Calculated properties

compound; space group; functional; remark; enthalpy of formation [eV per atom]
C2H6Cd; P21/c, no. 14; r2SCAN+SOC; doubtful: it includes the strain energy of another functional's geometry; -0.1
BaAu2As2; P21/m, no. 11; r2SCAN-L; doubtful: it includes the strain energy of another functional's geometry; -0.6